compound, system, theory, net spin moment of the cell [μB], largest spin moment on one atom [μB]
brownmillerite-type Ca2Al2O5, "titanium at the aluminum position (Ti(Al)) (4-fold site), 1 in 8", DFT-PBEsol, 1, 0.527